Computed values

[HSE06] CaFeOSe (Pnma), temperature: 300 (remark: without scattering by spins): κL along the highest-κL direction (BTE, HSE06, 300 K) = 6.12 W/(m·K), Tr(κL)/3 of the isotope-pure crystal at 300 K from the phonon Boltzmann equation with HSE06 = 5.59 W/(m·K), a-axis lattice thermal conductivity at 300 K (BTE, HSE06) = 6.03 W/(m·K), HSE06 phonon thermal conductivity in the b direction at 300 K from Boltzmann transport theory = 6.12 W/(m·K), c-axis κl at T = 300 K obtained by solving the BTE at the HSE06 level = 4.42 W/(m·K)